{"compound": "ordered Al0.5Ga0.5", "space_group": "No. 166", "system": "-1.5% biaxial (0001) strain at constant perpendicular cell length", "method": "MACE-MPA-0 (machine-learned potential)", "lowest optical-branch frequency at the BZ center (negative for an imaginary mode) [cm-1]": 85.56}
{"compound": "Tl2Al3P3S3", "space_group": "Pmm2", "method": "PET-OMat-S (machine-learned potential)", "lowest optical-branch frequency at the BZ center (negative for an imaginary mode) [cm-1]": 16.47}
{"compound": "orthorhombic silicon(IV) selenide", "system": "+3% biaxial (001) strain at constant perpendicular cell length", "method": "MACE-MPA-0+D3(BJ) (machine-learned potential)", "lowest optical-branch frequency at the BZ center (negative for an imaginary mode) [cm-1]": 38.97}
{"compound": "TiMo6Cr", "space_group": "No. 65", "method": "SevenNet-0 (machine-learned potential)", "lowest optical-branch frequency at the BZ center (negative for an imaginary mode) [cm-1]": 94.70}
{"compound": "TiGaCl6", "space_group": "No. 148", "method": "LDA", "lowest optical-branch frequency at the BZ center (negative for an imaginary mode) [cm-1]": 94.47}
{"compound": "Sc4CoCu3", "space_group": "No. 25", "method": "MACE-MPA-0 (machine-learned potential)", "lowest optical-branch frequency at the BZ center (negative for an imaginary mode) [cm-1]": 37.76}
{"compound": "AuGaS2", "space_group": "I-42d", "method": "r²SCAN", "lowest optical-branch frequency at the BZ center (negative for an imaginary mode) [cm-1]": -46.21}
{"compound": "ordered Si0.5Ge0.5", "space_group": "No. 187", "system": "+0.75% biaxial strain parallel to (10-10)", "method": "HSE", "lowest optical-branch frequency at the BZ center (negative for an imaginary mode) [cm-1]": 67.82}
{"compound": "Fe2WCSn", "space_group": "No. 123", "method": "GGA-PBEsol", "lowest optical-branch frequency at the BZ center (negative for an imaginary mode) [cm-1]": 66.23}
{"compound": "Ni2In3Bi", "space_group": "No. 42", "method": "r²SCAN", "lowest optical-branch frequency at the BZ center (negative for an imaginary mode) [cm-1]": 79.23}
{"compound": "InAlSb2", "space_group": "R3m", "system": "+2% biaxial strain in the (0001) plane", "method": "PET-OMAD-S (machine-learned potential)", "lowest optical-branch frequency at the BZ center (negative for an imaginary mode) [cm-1]": 43.51}
{"compound": "Hf4Zn2Ga5", "space_group": "No. 10", "method": "SevenNet-l3i5 (machine-learned potential)", "lowest optical-branch frequency at the BZ center (negative for an imaginary mode) [cm-1]": 57.84}
{"compound": "BaVP2", "space_group": "No. 129", "method": "PET-OMat-S (machine-learned potential)", "lowest optical-branch frequency at the BZ center (negative for an imaginary mode) [cm-1]": -184.7}
{"compound": "Nb2PdTe4", "space_group": "C2/m", "method": "r²SCAN", "lowest optical-branch frequency at the BZ center (negative for an imaginary mode) [cm-1]": 48.16}
{"compound": "V2InN", "space_group": "R3m", "method": "PET-OMAD-S (machine-learned potential)", "lowest optical-branch frequency at the BZ center (negative for an imaginary mode) [cm-1]": 94.03}
{"compound": "V5PtC2", "space_group": "Immm", "method": "GGA-PBEsol", "lowest optical-branch frequency at the BZ center (negative for an imaginary mode) [cm-1]": 110.4}
{"compound": "TiMnRhGe", "space_group": "No. 216", "method": "PET-OMat-S+D3(BJ) (machine-learned potential)", "lowest optical-branch frequency at the BZ center (negative for an imaginary mode) [cm-1]": 223.0}
{"compound": "caesium metaarsenite (CsAsO2)", "space_group": "No. 152", "method": "GGA-PBEsol", "lowest optical-branch frequency at the BZ center (negative for an imaginary mode) [cm-1]": -78.15, "average high-frequency dielectric constant": 4.023, "mean long-wavelength refractive index": 2.006, "Δn (ne − no)": 0.087}
{"compound": "SrBiCuS2Se", "space_group": "No. 63", "method": "PET-OMat-S (machine-learned potential)", "lowest optical-branch frequency at the BZ center (negative for an imaginary mode) [cm-1]": 33.30}
{"compound": "BaIn6Si2", "space_group": "P4/mmm", "method": "HSE", "lowest optical-branch frequency at the BZ center (negative for an imaginary mode) [cm-1]": 24.41}
{"compound": "Ir2Co3", "space_group": "No. 139", "method": "PET-OMat-S (machine-learned potential)", "lowest optical-branch frequency at the BZ center (negative for an imaginary mode) [cm-1]": 114.7}
{"compound": "AgAu3Al4O8", "space_group": "R-3m", "method": "GGA-PBEsol", "lowest optical-branch frequency at the BZ center (negative for an imaginary mode) [cm-1]": 88.88}
{"compound": "Fr3HCl2", "space_group": "No. 164", "method": "GGA-PBEsol", "lowest optical-branch frequency at the BZ center (negative for an imaginary mode) [cm-1]": 27.60, "average high-frequency dielectric constant": 2.862, "mean long-wavelength refractive index": 1.692, "Δn (ne − no)": 0.000}
{"compound": "Cu2GeTe3", "space_group": "Immm", "method": "PET-MAD-S 1.6 (machine-learned potential)", "lowest optical-branch frequency at the BZ center (negative for an imaginary mode) [cm-1]": -34.85}